First-principles data

rhombohedral Sb$_{2}$Al$_{3}$P$_{2}$As$_{3}$ in R3m, no. 160
functional: MACE-MPA-0 (machine-learned potential)
volume: 25.8 Å³/atom